Calculations on triclinic K(O2)4 (space group P1) with r2SCAN+rVV10 yield a total magnetic moment per atom of 0.33 μB/atom. With r2SCAN+U, we obtain for monoclinic CeGdCl3 (space group C2/m) a total magnetic moment per atom of 0.00 μB/atom. With r2SCAN, we obtain for IrO2F (space group Cc) a total magnetic moment per atom of 0.00 μB/atom. Calculations on Co2FeF6 (space group P42/mnm) with r2SCAN+U yield a total magnetic moment per atom of 0.00 μB/atom.